Within MACE-MPA-0 (machine-learned potential), tetragonal Ba4AuGa (No. 123) is found to have a bulk modulus K of 16 GPa.